DFT results

compound, symmetry, case, theory, remark, result, experiment
Ga6Sb5Bi, P-4m2, -, PET-OMAD-S (machine-learned potential), -, bulk modulus B_0 47 GPa, -
NbTaTiC3, Pm, -, MS2, doubtful: it includes the strain energy of another functional's geometry, formation energy per atom -0.7 eV per atom, -
Ta3SbO10, Pmm2, -, SevenNet-l3i5 (machine-learned potential), -, formation energy per atom -2.4 eV per atom, -
In3AlGa4As8, R3m, -, SCAN, -, electron band mass 0.04 m₀, -
rh-indium oxide, -, "biaxially strained by +1% in the (10-10) plane, cell otherwise fixed", DFT-PBE, doubtful, hole effective mass m_h* harmonically averaged over directions 1.707 m₀; strain energy E_s 2.298 meV atom⁻¹, -
tungsten ditelluride, -, "nanosheet, uniaxial strain ε_yy = -1.6%, y in-plane and ⊥ shortest lattice vector", PET-OMat-S (machine-learned potential), -, "strain energy E_s 2.153 meV atom⁻¹; in-plane uniaxial stress (+ tensile, − compressive) -1.249 N/m", -
HfSi, P63/mmc, started as wurtzite, DFT-PBE, -, calculated bandgap energy 0.0 eV, -
Pb4Te3Se, Pm-3m, uniaxially strained by +2% along [110], PET-MAD-S 1.6 (machine-learned potential), -, average volume per atom 34 Å^3/atom, -
AlGaAs2, Cm, -, DFT-PBEsol, -, ρ_calc 4.485 g/cm^3; average distance from each atom to its closest neighbor 2.453 Å; lattice parameter a 14.88 Å; b-axis length 4.002 Å; lattice constant c 9.557 Å; interaxial angle β in the conventional cell 105.8 degrees, -
In2AsSb, P3m1, -, DFT-PBE, without LO-TO splitting, highest Γ-point phonon frequency 195 cm^-1, -
ZB indium phosphide, -, "-3% uniaxial deformation along [110], cell otherwise fixed", GW (G0W0@LDA), -, calculated bandgap energy 1.0 eV, unstrained InP (F-43m): band gap = 1.34 eV (298 K)
Zn2SSe, P3m1, +1% biaxial strain parallel to (0001), SevenNet-0 (machine-learned potential), without LO-TO splitting, highest Γ-point phonon frequency 258 cm^-1, -